Crystal & Symmetry & Theory & Result \\
\hline
Y$_3$Mg$_3$RhPtCu & P$\bar{6}$ & r²SCAN & V$_{zz}$(Rh) 7.97 ×10²¹ V/m²; quadrupole asymmetry parameter for rhodium 0.00; V$_{zz}$(Cu) 1.01 ×10²¹ V/m²; quadrupole asymmetry parameter for copper 0.00; magnitude of e²qQ/h at the Cu site 5.36 MHz; frequency of the uppermost Cu NQR line 2.68 MHz \\
Cr$_3$Mn$_3$B$_4$ & Amm2 & r²SCAN & ρλ along the worst axis 31.4 ×10⁻¹⁶ Ω m²; transport spin polarization P$_t$ -31 % \\